Computed values

At the PW91 level, tetragonal Zr<sub>4</sub>CoAu (space group I422) (strained +1.2% in shear between [100] and [001]) shows a computed electronic band gap of 0.00 eV.

According to PBE, TiHf2O6 (space group C222) (+1.2% shear strain between [100] and [010]) has a computed E<sub>g</sub> (direct) of 4.370 eV.